Simulation summary

compound; space group; theory; lightness in the CIE L*a*b* color space; a* coordinate in CIELAB color space; CIELAB b*; CIELAB chroma
rhombohedral LaPd₂Zn; R3̄m; DFT (r2SCAN); 73; 9; -1; 10